Within DFT-PBEsol, a Cu atom occupying an Ag lattice site (Cu(Ag)) in LiPd4AgAl2 in R-3m, No. 166 (1 in 4) is found to have a substitution energy of -0.36 eV.

Ba4Zr2HfPbO12 in I4/mmm, No. 139 was studied in SevenNet-0+D3(BJ) (machine-learned potential), where its volume equals 15.2 Å³/atom.

A Ge atom occupying a Ga lattice site (Ge(Ga)) (site 2 of 3) in InGa3B2P6 in P3m1, No. 156 (1 in 9) was studied in PBEsol+D3(BJ), where its calculated gap between filled and empty levels equals 0.000 eV.

A two-dimensional crystal of WMoS4 in Cm, No. 8 (2 layers) was studied in DFT (LDA) (remark: doubtful), where its ionization energy equals 5.59 eV.

Ga substituting for Ti in TiO2 in Fd-3m (1 in 8) was studied in PBE+U, where its net spin moment of the cell equals 1 μB and its largest spin moment on one atom equals 0.120 μB.

Within PET-MAD-S 1.6+D3(BJ) (machine-learned potential), InSbSeTe2 in Pm is found to have a bulk modulus of 32 GPa.

WSiC2 in P6_3mc, No. 186 was studied in MACE-MPA-0 (machine-learned potential), where its formation energy equals 0.21 eV/atom.

Within PET-OMat-S (machine-learned potential), the (010) surface of IrCu3Al5 in Imm2 (6.5 Å film) is found to have a surface energy of 1.12 J/m2.